Simulation summary

complex of one oxygen vacancy and one added hydrogen atom near the boundary between an amorphous Al<sub>2</sub>O<sub>3</sub> film and bixbyite-phase In<sub>2</sub>O<sub>3</sub>(001), 4.7 Å into the bixbyite In2O3 from interface 1 by r2SCAN (remark: one site in one model; not checked against measurements) -> detachment energy of hydrogen as a free atom, with the charge state staying at +1 2.96 eV, H binding energy relative to the gas-phase atom (positive when bound, electron chemical potential at the CBM of bixbyite In<sub>2</sub>O<sub>3</sub>) 2.88 eV
an O vacancy with added H near the interface of amorphous HfO2 on amorphous SiO2, 0.3 Å into the amorphous HfO2 from interface 1 by HSE06 (remark: one site in one model; a lower structure may be missing; not checked against measurements) -> energy released on binding a free H atom, with the Fermi level at mid-gap of amorphous HfO<sub>2</sub> 2.81 eV
oxygen-vacancy–hydrogen complex near the interface of an amorphous Al<sub>2</sub>O<sub>3</sub> film on amorphous In<sub>3</sub>GaZn<sub>2</sub>O<sub>8</sub>, 5.2 Å into the amorphous Al2O3 from interface 1 by HSE06 (remark: one site in one model; a nearby site is lower; a lower state of another sort isn't counted; a lower structure may be missing; the passivant doesn't stay bonded at the defect; includes a wider rearrangement of the stack; not checked against measurements) -> E<sub>b</sub>(H) at E<sub>F</sub> = E<sub>V</sub> of a-In<sub>3</sub>GaZn<sub>2</sub>O<sub>8</sub> (vs. free H atom, E<sub>b</sub> > 0 means bound) 5.88 eV, energy released on binding a free H atom, with the Fermi level at mid-gap of amorphous In<sub>3</sub>GaZn<sub>2</sub>O<sub>8</sub> 4.75 eV, E<sub>bind</sub> of H (isolated-atom reference, positive = stable against loss of the atom), E<sub>F</sub> at the amorphous In<sub>3</sub>GaZn<sub>2</sub>O<sub>8</sub> CBM 3.62 eV
oxygen-vacancy–hydrogen complex near the interface of an amorphous HfO<sub>2</sub> film on amorphous InGaZn<sub>4</sub>O<sub>7</sub>, 0.6 Å into the amorphous InGaZn4O7 from interface 1 by HSE06 (remark: one site in one model; a nearby site is lower; a lower state of another sort isn't counted; includes a wider rearrangement of the stack; a lower structure may be missing; the passivant doesn't stay bonded at the defect; its depth differs with its charge; not checked against measurements) -> detachment energy of hydrogen as a free atom, with the charge state staying at +2 1.45 eV, E<sub>b</sub>(H) at E<sub>F</sub> = E<sub>V</sub> of a-InGaZn<sub>4</sub>O<sub>7</sub> (vs. free H atom, E<sub>b</sub> > 0 means bound) 6.38 eV, energy released on binding a free H atom, with the Fermi level at mid-gap of amorphous InGaZn<sub>4</sub>O<sub>7</sub> 5.14 eV, E<sub>bind</sub> of H (isolated-atom reference, positive = stable against loss of the atom), E<sub>F</sub> at the amorphous InGaZn<sub>4</sub>O<sub>7</sub> CBM 3.90 eV
V_Zn–H complex near the a-Al<sub>2</sub>O<sub>3</sub>/a-InGaZn<sub>4</sub>O<sub>7</sub> interface, 2.4 Å into the amorphous InGaZn4O7 from interface 1 by r2SCAN (remark: one site in one model; includes a wider rearrangement of the stack; not checked against measurements) -> detachment energy of hydrogen as a free atom, with the charge state staying at 0 5.58 eV, E<sub>b</sub>(H) at E<sub>F</sub> = E<sub>V</sub> of a-InGaZn<sub>4</sub>O<sub>7</sub> (vs. free H atom, E<sub>b</sub> > 0 means bound) 5.07 eV, energy released on binding a free H atom, with the Fermi level at mid-gap of amorphous InGaZn<sub>4</sub>O<sub>7</sub> 4.31 eV, E<sub>bind</sub> of H (isolated-atom reference, positive = stable against loss of the atom), E<sub>F</sub> at the amorphous InGaZn<sub>4</sub>O<sub>7</sub> CBM 3.65 eV
model 2 of the a-SiO<sub>2</sub>/a-InGaZnO<sub>4</sub> interface with a nearby O vacancy and added H, 1.3 Å into the amorphous InGaZnO4 from interface 2 by HISS (remark: one site in one model; the passivant doesn't stay bonded at the defect; its depth differs with its charge; not checked against measurements) -> E<sub>bind</sub> of H (isolated-atom reference, positive = stable against loss of the atom), E<sub>F</sub> at the amorphous InGaZnO<sub>4</sub> CBM 2.68 eV
Si dangling bond (backed by three O) with added H near the interface of SiO2 on Si(110), 4.3 Å into the amorphous SiO2 from interface 2 by r2SCAN (remark: one site in one model; a lower structure may be missing; the same calculation in HSE06 missed its lab check) -> detachment energy of hydrogen as a free atom, with the charge state staying at 0 4.25 eV, hydrogen binding energy referenced to the free atom for a Fermi level at the silicon valence band edge (positive when bound) 3.71 eV, binding energy referenced to a single H atom in vacuum (Fermi level midway between the Si VBM and CBM, positive for exothermic binding) 4.09 eV, binding energy relative to an isolated H atom with the Fermi level at the Si conduction band minimum (positive = bound) 4.25 eV
N dangling bond (backed by three Ga) with added H near the interface of SiO2 on the polar faces of Al0.25Ga0.75N, 1.1 Å into the Al0.25Ga0.75N from interface 2, the N face, (000-1), of Al0.25Ga0.75N against SiO2 by HISS (remark: one site in one model; the defect moves or rebonds away from this site; a lower structure may be missing; not checked against measurements) -> detachment energy of hydrogen as a free atom, with the charge state staying at +1 3.48 eV, binding energy relative to an isolated H atom (positive if bound) with the Fermi level at the valence band maximum of Al<sub>0.25</sub>Ga<sub>0.75</sub>N 3.48 eV
an O vacancy with added H near the interface of amorphous HfO2 on amorphous InGa3Zn2O8, 2.5 Å into the amorphous InGa3Zn2O8 from interface 1 by HISS (remark: one site in one model; the passivant doesn't stay bonded at the defect; includes a wider rearrangement of the stack; not checked against measurements) -> E<sub>bind</sub> of H (isolated-atom reference, positive = stable against loss of the atom), E<sub>F</sub> at the amorphous InGa<sub>3</sub>Zn<sub>2</sub>O<sub>8</sub> CBM 2.19 eV
extra H atom at the dangling bond of a C atom bound to three Si atoms near the interface of SiO<sub>2</sub> on the (0001) and (000-1) faces of 4H-SiC, 1.0 Å into the 4H-SiC from interface 2, the C face, (000-1), of 4H-SiC against SiO2 by HISS (remark: one site in one model; a lower structure may be missing; the same calculation in HSE06 missed its lab check) -> detachment energy of hydrogen as a free atom, with the charge state staying at 0 4.47 eV, H binding energy E<sub>b</sub> (vs. free atom, positive = bound, E<sub>F</sub> at the 4H-SiC VBM) 4.47 eV, binding energy with respect to free atomic hydrogen for a mid-gap Fermi level in 4H-SiC (positive means favourable) 4.47 eV, hydrogen binding energy referenced to the isolated atom in the n-type limit (Fermi energy at the CBM of 4H-SiC, positive if favorable) 2.99 eV
an O dangling bond (backed by two Hf) with added H near the interface of amorphous HfO2 on monolayer WSe2, 1.1 Å into the amorphous HfO2 from interface 1 by HSE06+D3(BJ) (remark: one site in one model; a lower structure may be missing; not checked against measurements) -> binding energy (positive if bound) relative to a free H atom (Fermi level at the VBM of monolayer WSe2) 3.95 eV, binding energy (positive if bound) relative to a free H atom (Fermi level at mid-gap of monolayer WSe2) 3.08 eV, binding energy (positive if bound) relative to a free H atom (Fermi level at the CBM of monolayer WSe2) 2.21 eV
Si on In's site with added H near the interface of amorphous HfO2 on amorphous In2O3, 3.1 Å into the amorphous In2O3 from interface 1 by HISS (remark: one site in one model; includes a wider rearrangement of the stack; not checked against measurements) -> detachment energy of hydrogen as a free atom, with the charge state staying at +2 4.89 eV, E<sub>b</sub>(H) at E<sub>F</sub> = E<sub>V</sub> of a-In<sub>2</sub>O<sub>3</sub> (vs. free H atom, E<sub>b</sub> > 0 means bound) 6.12 eV, energy released on binding a free H atom, with the Fermi level at mid-gap of amorphous In<sub>2</sub>O<sub>3</sub> 4.64 eV, E<sub>bind</sub> of H (isolated-atom reference, positive = stable against loss of the atom), E<sub>F</sub> at the amorphous In<sub>2</sub>O<sub>3</sub> CBM 3.11 eV